Calculated properties

Within r2SCAN shifted to the HSE06 gap, Bi3GaSb2O11 (space group Pc) is found to have an optical absorption edge at 1 μm⁻¹ (direct transitions only) of 4.34 eV, a theoretical absorption onset energy minus bandgap of 0.09 eV, an optical absorption edge at 10 μm⁻¹ (direct transitions only) of 4.89 eV, an absorption coefficient at 589 nm from direct transitions of 0.00 per μm and an ideal solar conversion efficiency of a 0.5 micron thick PV cell without phonon-assisted absorption of 0.0 %.
Ca2Ga2GeO7 (space group P2_1) was studied in r2SCAN shifted to the HSE06 gap, where its optical absorption edge at 1 μm⁻¹ (direct transitions only) equals 5.12 eV, its theoretical absorption onset energy minus bandgap equals 0.13 eV, its optical absorption edge at 10 μm⁻¹ (direct transitions only) equals 5.82 eV, its absorption coefficient at 589 nm from direct transitions equals 0.00 per μm and its ideal solar conversion efficiency of a 0.5 micron thick PV cell without phonon-assisted absorption equals 0.0 %.
Cs3Li2CeBr8 (space group P-3m1) was studied in r2SCAN+U shifted to the HSE06 gap, where its optical absorption edge at 1 μm⁻¹ (direct transitions only) equals 5.16 eV, its theoretical absorption onset energy minus bandgap equals 1.03 eV, its optical absorption edge at 10 μm⁻¹ (direct transitions only) equals 6.53 eV, its absorption coefficient at 589 nm from direct transitions equals 0.00 per μm and its ideal solar conversion efficiency of a 0.5 micron thick PV cell without phonon-assisted absorption equals 0.0 %.
Ni5V2O8(OH)4 (space group C2/m) was studied in r2SCAN+U shifted to the HSE06 gap, where its optical absorption edge at 1 μm⁻¹ (direct transitions only) equals 3.92 eV, its theoretical absorption onset energy minus bandgap equals 0.20 eV, its optical absorption edge at 10 μm⁻¹ (direct transitions only) equals 4.32 eV, its absorption coefficient at 589 nm from direct transitions equals 0.00 per μm and its ideal solar conversion efficiency of a 0.5 micron thick PV cell without phonon-assisted absorption equals 0.1 %.
Ca(SCN)2·2H2O (space group Pnma) was studied in r2SCAN+rVV10 shifted to the HSE06 gap, where its optical absorption edge at 1 μm⁻¹ (direct transitions only) equals 5.36 eV, its theoretical absorption onset energy minus bandgap equals 0.16 eV, its optical absorption edge at 10 μm⁻¹ (direct transitions only) equals 5.67 eV, its absorption coefficient at 589 nm from direct transitions equals 0.00 per μm and its ideal solar conversion efficiency of a 0.5 micron thick PV cell without phonon-assisted absorption equals 0.0 %.
Within r2SCAN shifted to the HSE06 gap, Rb2AsO3F (space group Pnma) is found to have an optical absorption edge at 1 μm⁻¹ (direct transitions only) of 6.11 eV, a theoretical absorption onset energy minus bandgap of 0.55 eV, an optical absorption edge at 10 μm⁻¹ (direct transitions only) of 7.04 eV, an absorption coefficient at 589 nm from direct transitions of 0.00 per μm and an ideal solar conversion efficiency of a 0.5 micron thick PV cell without phonon-assisted absorption of 0.0 %.
Within r2SCAN+rVV10 shifted to the HSE06 gap, C16H12Cl4N2 (space group P2_1/c) is found to have an optical absorption edge at 1 μm⁻¹ (direct transitions only) of 3.11 eV, a theoretical absorption onset energy minus bandgap of 0.12 eV, an optical absorption edge at 10 μm⁻¹ (direct transitions only) of 3.11 eV, an absorption coefficient at 589 nm from direct transitions of 0.00 per μm and an ideal solar conversion efficiency of a 0.5 micron thick PV cell without phonon-assisted absorption of 3.0 %.
Within r2SCAN+U shifted to the HSE06 gap, CaFe2(SeO3)4 (space group P1) is found to have an optical absorption edge at 1 μm⁻¹ (direct transitions only) of 3.41 eV, a theoretical absorption onset energy minus bandgap of 0.09 eV, an optical absorption edge at 10 μm⁻¹ (direct transitions only) of 3.88 eV, an absorption coefficient at 589 nm from direct transitions of 0.00 per μm and an ideal solar conversion efficiency of a 0.5 micron thick PV cell without phonon-assisted absorption of 1.7 %.
Within r2SCAN+U shifted to the HSE06 gap, AgMnCrCl6 (space group P-31c) is found to have an optical absorption edge at 1 μm⁻¹ (direct transitions only) of 2.94 eV, a theoretical absorption onset energy minus bandgap of 0.14 eV, an optical absorption edge at 10 μm⁻¹ (direct transitions only) of 3.13 eV, an absorption coefficient at 589 nm from direct transitions of 0.00 per μm and an ideal solar conversion efficiency of a 0.5 micron thick PV cell without phonon-assisted absorption of 5.2 %.
Within r2SCAN shifted to the HSE06 gap, Cs3PdH7 (space group P4/mbm) is found to have an optical absorption edge at 1 μm⁻¹ (direct transitions only) of 4.03 eV, a theoretical absorption onset energy minus bandgap of 1.04 eV, an optical absorption edge at 10 μm⁻¹ (direct transitions only) of 4.72 eV, an absorption coefficient at 589 nm from direct transitions of 0.00 per μm and an ideal solar conversion efficiency of a 0.5 micron thick PV cell without phonon-assisted absorption of 0.8 %.
Within r2SCAN+rVV10 shifted to the HSE06 gap, CsAlP2Se3S4 (space group C2) is found to have an optical absorption edge at 1 μm⁻¹ (direct transitions only) of 3.27 eV, a theoretical absorption onset energy minus bandgap of 0.16 eV, an optical absorption edge at 10 μm⁻¹ (direct transitions only) of 3.52 eV, an absorption coefficient at 589 nm from direct transitions of 0.00 per μm and an ideal solar conversion efficiency of a 0.5 micron thick PV cell without phonon-assisted absorption of 2.4 %.
Cs3K2InCl6 (space group C2/m) was studied in r2SCAN+rVV10 shifted to the HSE06 gap, where its optical absorption edge at 1 μm⁻¹ (direct transitions only) equals 4.30 eV, its theoretical absorption onset energy minus bandgap equals 0.20 eV, its optical absorption edge at 10 μm⁻¹ (direct transitions only) equals 4.65 eV, its absorption coefficient at 589 nm from direct transitions equals 0.00 per μm and its ideal solar conversion efficiency of a 0.5 micron thick PV cell without phonon-assisted absorption equals 0.0 %.
Within r2SCAN+rVV10 shifted to the HSE06 gap, Na2Al2TeS3 (space group C2) is found to have an optical absorption edge at 1 μm⁻¹ (direct transitions only) of 4.30 eV, a theoretical absorption onset energy minus bandgap of 0.20 eV, an optical absorption edge at 10 μm⁻¹ (direct transitions only) of 4.85 eV, an absorption coefficient at 589 nm from direct transitions of 0.00 per μm and an ideal solar conversion efficiency of a 0.5 micron thick PV cell without phonon-assisted absorption of 0.0 %.
KYSe2 (space group R-3m) was studied in r2SCAN+rVV10 shifted to the HSE06 gap, where its optical absorption edge at 1 μm⁻¹ (direct transitions only) equals 3.67 eV, its theoretical absorption onset energy minus bandgap equals 0.90 eV, its optical absorption edge at 10 μm⁻¹ (direct transitions only) equals 3.73 eV, its absorption coefficient at 589 nm from direct transitions equals 0.00 per μm and its ideal solar conversion efficiency of a 0.5 micron thick PV cell without phonon-assisted absorption equals 0.5 %.
Within r2SCAN+U shifted to the HSE06 gap, BiFe2InO6 (space group R3) is found to have an optical absorption edge at 1 μm⁻¹ (direct transitions only) of 3.01 eV, a theoretical absorption onset energy minus bandgap of 0.22 eV, an optical absorption edge at 10 μm⁻¹ (direct transitions only) of 3.20 eV, an absorption coefficient at 589 nm from direct transitions of 0.00 per μm and an ideal solar conversion efficiency of a 0.5 micron thick PV cell without phonon-assisted absorption of 4.5 %.
Within r2SCAN+rVV10 shifted to the HSE06 gap, C9H14CuF3O3S (space group P-1) is found to have an optical absorption edge at 1 μm⁻¹ (direct transitions only) of 5.68 eV, a theoretical absorption onset energy minus bandgap of 0.07 eV, an optical absorption edge at 10 μm⁻¹ (direct transitions only) of 5.72 eV, an absorption coefficient at 589 nm from direct transitions of 0.00 per μm and an ideal solar conversion efficiency of a 0.5 micron thick PV cell without phonon-assisted absorption of 0.0 %.
Na4CoRh3O8 (space group R-3m) was studied in r2SCAN+U shifted to the HSE06 gap, where its optical absorption edge at 1 μm⁻¹ (direct transitions only) equals 3.05 eV, its theoretical absorption onset energy minus bandgap equals 0.02 eV, its optical absorption edge at 10 μm⁻¹ (direct transitions only) equals 3.63 eV, its absorption coefficient at 589 nm from direct transitions equals 0.00 per μm and its ideal solar conversion efficiency of a 0.5 micron thick PV cell without phonon-assisted absorption equals 3.8 %.
Within r2SCAN+U shifted to the HSE06 gap, RbUCl5 (space group C2/c) is found to have an optical absorption edge at 1 μm⁻¹ (direct transitions only) of 4.53 eV, a theoretical absorption onset energy minus bandgap of 1.15 eV, an optical absorption edge at 10 μm⁻¹ (direct transitions only) of 4.92 eV, an absorption coefficient at 589 nm from direct transitions of 0.00 per μm and an ideal solar conversion efficiency of a 0.5 micron thick PV cell without phonon-assisted absorption of 0.1 %.
Within r2SCAN shifted to the HSE06 gap, Sr3CuPtO6 (space group C2/c) is found to have an optical absorption edge at 1 μm⁻¹ (direct transitions only) of 3.32 eV, a theoretical absorption onset energy minus bandgap of 0.03 eV, an optical absorption edge at 10 μm⁻¹ (direct transitions only) of 3.50 eV, an absorption coefficient at 589 nm from direct transitions of 0.00 per μm and an ideal solar conversion efficiency of a 0.5 micron thick PV cell without phonon-assisted absorption of 2.1 %.
Within r2SCAN shifted to the HSE06 gap, orthorhombic potassium metaaluminate is found to have an optical absorption edge at 1 μm⁻¹ (direct transitions only) of 6.77 eV, a theoretical absorption onset energy minus bandgap of 0.90 eV, an optical absorption edge at 10 μm⁻¹ (direct transitions only) of 7.33 eV, an absorption coefficient at 589 nm from direct transitions of 0.00 per μm and an ideal solar conversion efficiency of a 0.5 micron thick PV cell without phonon-assisted absorption of 0.0 %.
Sr2GaPaO6 (space group P21/c) was studied in r2SCAN shifted to the HSE06 gap, where its optical absorption edge at 1 μm⁻¹ (direct transitions only) equals 5.99 eV, its theoretical absorption onset energy minus bandgap equals 0.79 eV, its optical absorption edge at 10 μm⁻¹ (direct transitions only) equals 6.20 eV, its absorption coefficient at 589 nm from direct transitions equals 0.00 per μm and its ideal solar conversion efficiency of a 0.5 micron thick PV cell without phonon-assisted absorption equals 0.0 %.
Within r2SCAN+rVV10 shifted to the HSE06 gap, SrThP2S8 (space group P42/mbc) is found to have an optical absorption edge at 1 μm⁻¹ (direct transitions only) of 3.66 eV, a theoretical absorption onset energy minus bandgap of 0.30 eV, an optical absorption edge at 10 μm⁻¹ (direct transitions only) of 4.26 eV, an absorption coefficient at 589 nm from direct transitions of 0.00 per μm and an ideal solar conversion efficiency of a 0.5 micron thick PV cell without phonon-assisted absorption of 0.8 %.
Within r2SCAN shifted to the HSE06 gap, MgAl6O10 (space group Cm) is found to have an optical absorption edge at 1 μm⁻¹ (direct transitions only) of 6.56 eV, a theoretical absorption onset energy minus bandgap of 1.03 eV, an optical absorption edge at 10 μm⁻¹ (direct transitions only) of 7.97 eV, an absorption coefficient at 589 nm from direct transitions of 0.00 per μm and an ideal solar conversion efficiency of a 0.5 micron thick PV cell without phonon-assisted absorption of 0.0 %.
Within r2SCAN shifted to the HSE06 gap, Na2CdSi2O6 (space group Pmn2_1) is found to have an optical absorption edge at 1 μm⁻¹ (direct transitions only) of 5.46 eV, a theoretical absorption onset energy minus bandgap of 0.66 eV, an optical absorption edge at 10 μm⁻¹ (direct transitions only) of 6.37 eV, an absorption coefficient at 589 nm from direct transitions of 0.00 per μm and an ideal solar conversion efficiency of a 0.5 micron thick PV cell without phonon-assisted absorption of 0.0 %.
Ba3SiSe5 (space group Pnma) was studied in r2SCAN+rVV10 shifted to the HSE06 gap, where its optical absorption edge at 1 μm⁻¹ (direct transitions only) equals 3.27 eV, its theoretical absorption onset energy minus bandgap equals 0.17 eV, its optical absorption edge at 10 μm⁻¹ (direct transitions only) equals 3.82 eV, its absorption coefficient at 589 nm from direct transitions equals 0.00 per μm and its ideal solar conversion efficiency of a 0.5 micron thick PV cell without phonon-assisted absorption equals 2.3 %.
Within r2SCAN shifted to the HSE06 gap, PbTeO3 (space group P41) is found to have an optical absorption edge at 1 μm⁻¹ (direct transitions only) of 4.14 eV, a theoretical absorption onset energy minus bandgap of 0.31 eV, an optical absorption edge at 10 μm⁻¹ (direct transitions only) of 4.27 eV, an absorption coefficient at 589 nm from direct transitions of 0.00 per μm and an ideal solar conversion efficiency of a 0.5 micron thick PV cell without phonon-assisted absorption of 0.0 %.
Ba2Nb2O7 (space group Cmc2_1) was studied in r2SCAN shifted to the HSE06 gap, where its optical absorption edge at 1 μm⁻¹ (direct transitions only) equals 4.79 eV, its theoretical absorption onset energy minus bandgap equals 0.54 eV, its optical absorption edge at 10 μm⁻¹ (direct transitions only) equals 4.93 eV, its absorption coefficient at 589 nm from direct transitions equals 0.00 per μm and its ideal solar conversion efficiency of a 0.5 micron thick PV cell without phonon-assisted absorption equals 0.0 %.
Within r2SCAN+rVV10 shifted to the HSE06 gap, FrLi2I3 (space group P-4m2) is found to have an optical absorption edge at 1 μm⁻¹ (direct transitions only) of 4.94 eV, a theoretical absorption onset energy minus bandgap of 0.04 eV, an optical absorption edge at 10 μm⁻¹ (direct transitions only) of 5.76 eV, an absorption coefficient at 589 nm from direct transitions of 0.00 per μm and an ideal solar conversion efficiency of a 0.5 micron thick PV cell without phonon-assisted absorption of 0.0 %.
RbCoZnH6 (space group P312) was studied in r2SCAN shifted to the HSE06 gap, where its optical absorption edge at 1 μm⁻¹ (direct transitions only) equals 4.10 eV, its theoretical absorption onset energy minus bandgap equals 0.77 eV, its optical absorption edge at 10 μm⁻¹ (direct transitions only) equals 5.49 eV, its absorption coefficient at 589 nm from direct transitions equals 0.00 per μm and its ideal solar conversion efficiency of a 0.5 micron thick PV cell without phonon-assisted absorption equals 0.0 %.
carbon tet-III was studied in r2SCAN+rVV10 shifted to the HSE06 gap, where its optical absorption edge at 1 μm⁻¹ (direct transitions only) equals 6.01 eV, its theoretical absorption onset energy minus bandgap equals 0.13 eV, its optical absorption edge at 10 μm⁻¹ (direct transitions only) equals 6.97 eV, its absorption coefficient at 589 nm from direct transitions equals 0.00 per μm and its ideal solar conversion efficiency of a 0.5 micron thick PV cell without phonon-assisted absorption equals 0.0 %.
Within r2SCAN+rVV10 shifted to the HSE06 gap, C24H22CuN4O4 (space group P-1) is found to have an optical absorption edge at 1 μm⁻¹ (direct transitions only) of 4.51 eV, a theoretical absorption onset energy minus bandgap of 1.40 eV, an optical absorption edge at 10 μm⁻¹ (direct transitions only) of 4.90 eV, an absorption coefficient at 589 nm from direct transitions of 0.00 per μm and an ideal solar conversion efficiency of a 0.5 micron thick PV cell without phonon-assisted absorption of 0.5 %.
Within r2SCAN+rVV10 shifted to the HSE06 gap, Cs2LiAsS4 (space group Fddd) is found to have an optical absorption edge at 1 μm⁻¹ (direct transitions only) of 3.60 eV, a theoretical absorption onset energy minus bandgap of 0.32 eV, an optical absorption edge at 10 μm⁻¹ (direct transitions only) of 3.95 eV, an absorption coefficient at 589 nm from direct transitions of 0.00 per μm and an ideal solar conversion efficiency of a 0.5 micron thick PV cell without phonon-assisted absorption of 1.0 %.